Simulation summary

Sr2AuN (Cmcm), electrons in the conduction band; r²SCAN + spin-orbit coupling (remark: The undoped crystal's own electrons and holes change the coefficient by 10 μV/K or more up to 10²⁰ per cm³ at 300 K, up to 10²⁰ at 600 K and up to 10²⁰ at 900 K, and the second set's often at heavier doping and lower temperature too. Those values hang on the gap, and on giving electrons and holes the same relaxation time. r2SCAN can close a real gap. HSE06 gives these bands a gap of 0.05 eV); Seebeck coefficient at 600 K and a carrier concentration of 1e+18 cm⁻³ -44 μV K⁻¹; Seebeck coefficient at 600 K and a carrier concentration of 1e+19 cm⁻³ -48 μV K⁻¹; Seebeck coefficient at 600 K and a carrier concentration of 1e+20 cm⁻³ -81 μV K⁻¹; Seebeck coefficient at 600 K and a carrier concentration of 1e+21 cm⁻³ -38 μV K⁻¹
CoSi(BO3)2 (R-3); r²SCAN+U; vibrational Helmholtz free energy at 50 K 112 meV atom⁻¹; vibrational Helmholtz free energy at 100 K 112 meV atom⁻¹; vibrational Helmholtz free energy at 200 K 108 meV atom⁻¹; vibrational Helmholtz free energy at 298 K 100 meV atom⁻¹; vibrational Helmholtz free energy at 600 K 47 meV atom⁻¹; vibrational Helmholtz free energy at 1000 K -72 meV atom⁻¹
Ca6AlN5 (P63/mcm), electrons; r²SCAN + spin-orbit coupling (remark: The undoped crystal's own electrons and holes change the coefficient by 10 μV/K or more up to 10¹⁸ per cm³ at 900 K, and the second set's often at heavier doping and lower temperature too. Those values hang on the gap, and on giving electrons and holes the same relaxation time. r2SCAN usually makes a gap too narrow. HSE06 gives these bands a gap of 1.50 eV); Seebeck coefficient at 900 K and a carrier concentration of 1e+18 cm⁻³ -480 μV K⁻¹; Seebeck coefficient at 900 K and a carrier concentration of 1e+19 cm⁻³ -326 μV K⁻¹; Seebeck coefficient at 900 K and a carrier concentration of 1e+20 cm⁻³ -151 μV K⁻¹
Mg2RuO4 (P4_122); r²SCAN and PBEsol+U; strongest infrared line wavenumber 424 1/cm; intensity of the strongest IR band 1883 km/mol; total integrated IR intensity 9899 km/mol; maximum polar LO phonon wavenumber 919 1/cm
TiOF2 (C2221), at 600 K; r²SCAN+rVV10; phonon thermal conductivity along the a axis 2.7 W/(m K); b-axis lattice thermal conductivity 1.7 W/(m K); lattice thermal conductivity along the c axis 4.3 W/(m K)
Ba3(AsO4)2 (R-3m); DFT (r2SCAN); strongest infrared line wavenumber 783 1/cm; intensity of the strongest IR band 2390 km/mol; total integrated IR intensity 6898 km/mol; maximum polar LO phonon wavenumber 890 1/cm
PdB2S4O16 (P-1); r²SCAN+rVV10; shortest S–O bond length 1.41 angstrom; shortest B–O bond length 1.46 angstrom; shortest Pd–O bond length 2.00 angstrom
Eu2GeSe4 (P2_1); PBEsol+U; largest longitudinal piezoelectric stress constant 0.62 C/m2; maximum d33 over all directions 13.6 pC/N; largest piezoelectric shear constant d 13.1 pC/N; absolute value of the hydrostatic piezoelectric charge coefficient 9.4 pC/N; largest longitudinal piezoelectric voltage constant 105 mV m/N; maximum piezoelectric coupling k² for the thickness mode 5.7 %